Simulation summary

compound & system & method & remark & initial-state Ga 1s core-level binding energy shift relative to the Ga average in the defect-free film [eV] & Ga 1s BE shift (initial state only, same atom, defective minus pristine) [eV] \\
\hline
gallium zinc oxide (amorphous, 1 Ga per 1 Zn) & Ga atom (bonded to 4 O; 3.50 Å from the defect) at an O vacancy holding one H (charge -1; as H on metal; the missing O was bonded to 1 Ga and 3 Zn; nearest metals Ga at 1.5 Å, Zn at 1.7 Å, Zn at 1.8 Å, Zn at 2.0 Å and Ga at 3.3 Å) & r2SCAN meta-GGA & not checked against measurements; a learned potential made the glass; metals trap two of the electrons, and in HSE06 such forms are almost never as stable as charge +1; without the cell's charged background, about 0.2 eV higher per unit of positive charge; with the core hole its sign may differ & 0.30 & 0.17 \\
a-InGaZnO4 model prepared by cooling at 270 K/ps & Ga atom (bonded to 4 O; 3.08 Å from the defect) at an O vacancy (charge +2; the missing O was bonded to 2 In and 1 Zn; nearest metals Zn at 2.0 Å, In at 2.0 Å, In at 2.6 Å, Ga at 3.1 Å and Ga at 3.2 Å) & r2SCAN meta-GGA & not checked against measurements; a learned potential made the glass; without the cell's charged background, about 0.2 eV higher per unit of positive charge; with the core hole its sign may differ & 0.13 & 0.14 \\
amorphous In-Ga-Zn-O (In:Ga:Zn = 1:3:2) & Ga atom (bonded to 4 O; 3.17 Å from the defect) at an O vacancy holding one H (charge -1; as H on metal; the missing O was bonded to 2 In and 1 Ga; nearest metals Ga at 1.8 Å, In at 1.8 Å, In at 2.0 Å, Ga at 3.2 Å and Ga at 3.2 Å) & r2SCAN meta-GGA & not checked against measurements; a learned potential made the glass; it may ionize in a larger cell; metals trap two of the electrons, and in HSE06 such forms are almost never as stable as charge +1; without the cell's charged background, about 0.2 eV higher per unit of positive charge; with the core hole its sign may differ & 0.04 & 0.05 \\
amorphous In-Ga-Zn-O (In:Ga:Zn = 2:2:1) & Ga atom (neighbours O at 1.80, 1.90, 1.90, 1.97 and 2.00 Å; nearest metal Ga at 2.87 Å; 2.33 Å from the defect) at interstitial H (charge +1; as a hydroxyl; nearest metals Ga at 2.3 Å, Ga at 2.5 Å, Ga at 2.5 Å, In at 2.6 Å and Zn at 3.0 Å) & r2SCAN meta-GGA & not checked against measurements; a learned potential made the glass; without the cell's charged background, about 0.2 eV higher per unit of positive charge; with the core hole its sign may differ & 0.08 & 0.47 \\